| formula | symmetry | system | theory | calculated band gap [eV] |
|---|---|---|---|---|
| Ag<sub>3</sub>VSe<sub>4</sub> | #215 | - | r²SCAN | 0.81 |
| C12H24N2S2 | P-1 | at 1.5 GPa | evGW0@r2SCAN | 4.57 |